First-principles data

Within DFT-PBEsol, Cd2Hg4SeS5 in P1 is found to have an excess enthalpy over a mechanical mixture of Cc CdHg2Se3 and Cc CdHg2S3 of 4.009 meV atom⁻¹. Hf5ZrAlAs2 in #38 was studied in DFT-PBEsol, where its mean atomic volume equals 19.2 Å³/atom. the Ba3O2(110) surface in #109 (film 8.2 angstroms in thickness) was studied in TM, where its average DOS within approximately ±0.2 eV of the Fermi level equals 0.597 states/eV per atom. Within DFT-PBEsol, In2AlF6 in C2/m (remark: without LO-TO splitting) is found to have a maximum zone-center phonon frequency (no LO-TO splitting) of 587 cm^-1. the TaCrAlC(10-10) surface in #186 (film 7.7 angstroms in thickness) was studied in DFT (r2SCAN), where its magnetic moment equals 0.54 μB per atom. Within DFT-PBEsol, bromine substituting for oxygen (Br(O)) (next to 1 Fe) in K2NaFeO3 in #67 (site fraction 1/12) is found to have a computed largest energy gap near the Fermi level of 0.943 eV and a computed electronic gap between occupied and empty levels of 0.943 eV. Within hybrid DFT (HSE06), the (110) surface of TaAu in P4/mmm (12.2 Å film) is found to have a work function φ of 4.35 eV. A neutral La vacancy (9-fold site) in La8Ge5Sb in I-4 (28-atom cell, from the pure elements) was studied in vdW-DF2 (remark: doubtful: it includes the strain energy of another functional's geometry), where its defect formation enthalpy ΔH_f equals 1.58 eV. Within DFT-PBEsol, a neutral tungsten vacancy (Vac(W)) in VWMoRu in #216 (32 atoms/cell) is found to have an average DOS within approximately ±0.4 eV of the Fermi level of 0.808 states/eV per atom. Within PET-OMAD-S (machine-learned potential), Ta2Pd4Hg3 in #12 is found to have a mean atomic volume of 16.6 Å³/atom. Within MACE-MPA-0+D3(BJ) (machine-learned potential), YAgSSe in P21 is found to have a mean atomic volume of 22.3 Å³/atom. Within DFT (r2SCAN), Si substituting for Al (14-fold site) in ScTiNi4Al2 in P4/mmm (1 in 8) is found to have an average DOS within approximately ±0.4 eV of the Fermi level of 0.635 states/eV per atom. The (11-20) surface of MnFeNi2 in R3m (3.7 Å film) was studied in SevenNet-l3i5 (machine-learned potential), where its surface energy σ equals 2.10 J/m^2. Carbon substituting for sulfur (C(S)) (site 4 of 5) in 15R-zinc sulphide in #160 (20% C substitution) was studied in hybrid DFT (HSE06) (remark: doubtful: the moment doesn't fit the electron count, so bands are partly filled on this k-mesh), where its computed largest energy gap near the Fermi level equals 1.257 eV, its computed electronic gap between occupied and empty levels equals 0.000 eV, its total magnetic moment per cell equals 0.889 μ_B and its maximum local spin moment equals 0.309 μ_B. In experiments on undoped ZnS (phase not stated), the band gap is 3.68 eV (300 K, direct). Within DD-PBE0, Ga2AlAs3 in #146 is found to have a computed largest energy gap near the Fermi level of 1.288 eV and a computed electronic gap between occupied and empty levels of 1.288 eV. Within r²SCAN+rVV10, a sheet of Ge4SSe3 in #36 (2L) (remark: doubtful) is found to have an electron affinity of 3.57 eV. Within DFT (r2SCAN), nickel substituting for copper (Ni(Cu)) in Ti2CoCu in #225 (site fraction 1/8) is found to have a substitutional energy of -0.62 eV. Antimony substituting for magnesium (Sb(Mg)) in MgZn3SSe3 in #8 (site fraction 1/4) was studied in DFT-PBEsol (remark: doubtful), where its total magnetic moment per cell equals 0.152 μ_B and its maximum local spin moment equals 0.046 μ_B. P substituting for O (next to 4 Gd) in Gd2Sn2O7 in Fd-3m (1 in 28) was studied in DFT-PBEsol, where its a-axis length equals 10.55 Å, its mean distance between the dopant and its 4 nearest neighbours equals 2.480 Å and its relative variation of the volume per atom equals 2.780 %. the Y3AsS2(10-10) surface in #164 (film 10.2 angstroms in thickness) was studied in DFT (r2SCAN), where its computed bandgap energy equals 0.00 eV. Within EAM (force field), NiAl5 in #123 is found to have an elastic stiffness constant C44 of 49.99 GPa, a Voigt-Reuss-Hill Poisson ratio ν_VRH of 0.340, a longitudinal sound speed in the polycrystalline material of 6.269 km s⁻¹, a polycrystalline transverse sound velocity of 3.089 km s⁻¹ and a Debye temperature (elastic) of 421.6 K. Within DFT (r2SCAN), Zn substituting for Li (6-fold site) in Li4HgP2 in R-3m (1 in 16) is found to have an a-axis length of 4.290 Å, a c of 24.42 Å, a mean distance between the dopant and its 6 nearest neighbours of 2.555 Å and a relative variation of the volume per atom of -2.045 %. Zirconium substituting for tantalum (Zr(Ta)) in TaMn4Al3 in #123 (site fraction 1/4) was studied in SOGGA, where its average DOS within approximately ±0.4 eV of the Fermi level equals 0.896 states/eV per atom, its spin polarization near the Fermi level equals -51.66 %, its total magnetic moment per cell equals 26.25 μ_B and its maximum local spin moment equals 2.430 μ_B. Within rSCAN, Hg2MgBe2Se3Te2 in Cm is found to have a mean atomic volume of 25.7 Å³/atom.